Formula	Space group	System	Functional	Result
orthorhombic ordered Sn₀.₈₇₅Ge₀.₁₂₅O₂	No. 71	Ga-for-Sn substitution	r2SCAN, against HSE06's band edges	deepest defect level measured from the nearest band edge 0.96 eV; dopant acceptor level above the VBM 0.96 eV
Mg2SnO4	Pbam	-	derived from a search for surface states (r2SCAN)	semilocal Eg(surface)/Eg(bulk) 98 %
rhombohedral Mg₇Ca₂	No. 166	-	r²SCAN	shear elastic modulus 24 GPa; Young's modulus (Y) 58 GPa
monoclinic CdSb₂S₄	No. 12	neutral vacancy on the Sb sublattice	r2SCAN+rVV10	M_tot(with vacancy) − M_tot(pristine) 0.00 μ_B